Crystal & Functional & Remark & Result \\
\hline
Pm-3m LaAlO3(110) on P-4m2 InGaSb2(100) [zincblende (110)] & r2SCAN+rVV10 & - & work of separation 0.64 J/m²; shortest interfacial contact distance 1.90 Å; interface dipole potential step ΔV -0.27 eV \\
orthorhombic HfTe$_{5}$(021) deposited on orthorhombic Ge$_{2}$ON$_{2}$(100) & r2SCAN+rVV10 & - & shortest interfacial contact distance 2.05 Å; interface dipole potential step ΔV -3.05 eV \\
cubic CoSi(110) deposited on pyrochlore Ca$_{2}$Ta$_{2}$O$_{7}$(110) & r2SCAN+rVV10 & this method failed a lab check: work of separation & work of separation 0.88 J/m² \\
tetragonal NbP(101) deposited on orthorhombic AgCu$_{2}$PS$_{4}$(110) & r2SCAN+rVV10 & this method failed a lab check: work of separation & work of separation 1.76 J/m² \\